{"compound": "kesterite Cu2ZnSnSe4", "space_group": "I-4", "system": "-2.25% biaxial strain in the (001) plane, other dimensions held", "method": "r2SCAN", "total energy per atom referenced to zero strain [meV/atom]": 11.19, "⟨σ∥⟩ (tension positive) [GPa]": -3.517}